an O vacancy near the interface of amorphous Al2O3 on amorphous SiO2, 2.6 Å into the amorphous Al2O3 from interface 1 | TASK (remark: one site in one model; the same calculation in HSE06 missed its lab check) | (+1/0) charge transition level above the VBM of amorphous Al₂O₃ 3.44 eV | (0/-2) charge transition level above the VBM of amorphous Al₂O₃ 5.00 eV
interstitial H near the Al₂O₃/InAs(001) interface, the InAs being In-terminated, 7.1 Å into the InAs from interface 1, the upper cation-terminated (001) face of InAs against Al2O3, bonded to 1 As at charge +1, bonded to 1 In at charge -1 | HSE (remark: one site in one model; one charge is only metastable; its depth differs with its charge; this method missed its lab check) | (0/-1) charge transition level above the VBM of amorphous Al₂O₃ 2.85 eV | (0/-1) charge transition level below the CBM of amorphous Al₂O₃ 2.59 eV
In on P's site near the interface of Al2O3 on In-terminated InP(001), 4.7 Å into the InP from interface 2, the lower cation-terminated (001) face of InP against Al2O3, at a site bonded to 4 In | HSE (remark: one site in one model; a metastable level; this method missed its lab check) | (+1/0) charge transition level above the VBM of amorphous Al₂O₃ 1.78 eV | (+1/0) charge transition level below the CBM of amorphous Al₂O₃ 3.66 eV
near-interface N_O in an a-Al₂O₃/a-InGaZnO₄ stack, 0.6 Å into the amorphous InGaZnO4 from interface 2, at a site bonded to 1 Al + 1 Ga + 1 In | HSE (remark: one site in one model; a metastable level; the glass itself may hold the carrier; includes a wider rearrangement of the stack; not converged with the cell's size; an unsure charge correction; this method missed its lab check) | (+2/+1) charge transition level above the VBM of amorphous Al₂O₃ 0.65 eV | (+2/+1) charge transition level below the CBM of amorphous Al₂O₃ 4.79 eV